Simulation summary

the reaction Mo(CH2CHCH2)Cp(CO)2* → Mo(CH2CHCH)Cp(CO)2* + H* on Mo(110) precovered with 4.6 NH per nm² (lateral cell area: 1.75 nm²) was studied in RPBE//rev-vdW-DF2 (remark: the barrier may be too high, as the path starts above the reactants' lowest state), where its forward barrier Ea,fwd, referenced to the adsorbed reactant equals 1.11 eV, its transition-state level on the energy profile, with the gas-phase reactant as zero equals -0.64 eV and its transition-state destabilisation relative to the clean surface, both energies referenced to the gas (positive = less stable) equals 0.83 eV.
Within rev-vdW-DF2, the reaction SiHCl3* → SiCl3* + H* on Si-terminated CoSi2(111) precovered with 3.6 CO per nm² (1.12 nm² cell) (remark: this method missed its lab check on clean surfaces' barriers) is found to have a forward barrier Ea,fwd, referenced to the adsorbed reactant of 0.89 eV, a transition-state level on the energy profile, with the gas-phase reactant as zero of 0.43 eV and a transition-state destabilisation relative to the clean surface, both energies referenced to the gas (positive = less stable) of 0.21 eV.
Within optB88-vdW//rev-vdW-DF2, splitting of chemisorbed HCl into chlorine and hydrogen adatoms on Ir(111) pre-covered by chlorine at 7.8 atoms/nm² (lateral cell area: 1.03 nm²) (remark: the same calculation in rev-vdW-DF2 missed its lab check on clean surfaces' barriers; the search may have missed a lower arrangement of the layer) is found to have a forward barrier Ea,fwd, referenced to the adsorbed reactant of 0.68 eV, a reverse activation energy relative to the separately adsorbed products of 0.70 eV and a transition-state level on the energy profile, with the gas-phase reactant as zero of 0.42 eV.
the reaction Al(hfac)(CH3)* → Al(hfac)* + CH3* on Rh(100) (hfac: hexafluoroacetylacetonate) was studied in rev-vdW-DF2 (remark: this method missed its lab check), where its forward barrier Ea,fwd, referenced to the adsorbed reactant equals 0.69 eV.
the surface reaction CH₃CH(CH₃)OH* → CH₃C(CH₃)OH* + H* on the (0001) face of ruthenium at an initial methylcyclopentadienyl (MeCp) coverage of 1.9 nm⁻² (lateral cell area: 1.59 nm²) was studied in RPBE//rev-vdW-DF2 (remark: the reactant is unbound in this method, so this means little), where its forward barrier Ea,fwd, referenced to the adsorbed reactant equals 1.31 eV.
EtCp–SiCl₂ bond breaking, cyclo[C(CH₂CH₃)(SiCl₂)CHCHCHCH]* → (EtCp)* + SiCl₂*, on Ni/Si-terminated NiSi (010) (lattice parameters b < a < c) was studied in optB88-vdW//rev-vdW-DF2 (remark: the same calculation in rev-vdW-DF2 missed its lab check), where its forward barrier Ea,fwd, referenced to the adsorbed reactant equals 1.15 eV.
Within r2SCAN+rVV10//rev-vdW-DF2, the conversion of adsorbed Hf(NH₃)Cl to adsorbed Hf(HCl)(NH₂) on the Hf/N-terminated HfN(100) surface (remark: the same calculation in rev-vdW-DF2 missed its lab check; the path's real top is probably higher; probably too high; only an estimate, as no saddle converged; a reactant or product has no intact minimum) is found to have a forward barrier Ea,fwd, referenced to the adsorbed reactant of 1.81 eV.